PBE+D3(BJ) gives KInS2 (space group R-3m) a calculated band gap of 1.97 eV.
DFT-PBE predicts that the point defect V_As× in SrNi2As2 (space group I4/mmm) (25-atom cell, from the pure elements) has a defect formation enthalpy ΔHf of 1.78 eV.
EAM (force field) gives TaWMo10 (space group I4/mmm) a VRH shear modulus G of 120.7 GPa, a VRH Young's modulus of 314.4 GPa, a maximum phonon frequency at Γ (simulation cell) of 280.7 1/cm and an energy of mixing ΔE_mix (reference states: WMo5 and TaMo5, both in space group P4/mmm) of -5.310 meV per atom.
DFT (r2SCAN) gives Si7C (space group P-43m) a volume per atom of 17.3 Å³ per atom.
PBE+D4 gives a neutral Cd vacancy in CdZnSeTe (space group R3m) (28-atom cell) a maximum local spin moment of 0.000 μB.
DFT-PBEsol predicts that the (1 0 0) surface of RbTlO (space group P4/nmm) (7.6 Å film) has a calculated min. direct gap of 1.217 eV.
DFT-PBE predicts that AlBAs2 (space group C2/m) has a density of states N(E) averaged over approximately EF ± 0.2 eV of 0.108 states/eV per atom.
DFT-PBEsol gives the (1 0 0) surface of Ni2InBi (space group Pmn2_1) (6.0 Å film) a workfunction of 4.46 eV.
HSE06@PBE predicts that an ultrathin sheet of In3Ga3S2Se4 (space group Cm) (1 layer) has a calculated min. direct gap of 2.593 eV.
DFT (LDA) gives a neutral In vacancy (site 1 of 3) in ScIn3O6 (space group R3) (30-atom cell) a calculated largest gap near EF of 1.731 eV and a calculated energy gap between occupied and unoccupied states of 0.000 eV.
DFT-PBE predicts that the point defect V_Zn× (site 2 of 2) in CdZn2O3 (space group P3m1) (24-atom cell) has an avg. 1NN radial relaxation around the defect (+ outward, − inward) of 0.218 angstrom and a maximum change in position of a host atom of 0.229 angstrom.
PBE+D3(BJ) gives the (1 1 0) surface of zinc-blende CdSe (6.4 Å film) an E_vac − E_VBM of 5.56 eV. In experiments on CdSe (wurtzite, P63mc), the ionisation energy is 6.62 eV ((110) face, photothreshold).
PET-OMat-S (machine-learned potential) predicts that a neutral V-on-Mo antisite in VMoN2 (space group P63/mmc) (32-atom cell, from the pure elements) has a defect formation enthalpy ΔHf of -1.16 eV.
RPBE gives SnGe2SeTe2 (space group P3m1) a calculated largest gap near EF of 0.594 eV and a calculated energy gap between occupied and unoccupied states of 0.594 eV.
DFT (LDA) predicts that the (1 1 0) surface of anatase (TiO2) (4.0 Å film) has an E_vac − E_CBM of 4.49 eV. Experimentally, TiO2 (anatase, I41/amd) has an electron affinity of 4.1 eV (conduction band minimum relative to vacuum).
r2SCAN+D3(BJ) predicts that an ultrathin sheet of 2H-WSSe (3 layers) (remark: doubtful) has an E_vac − E_CBM of 3.43 eV.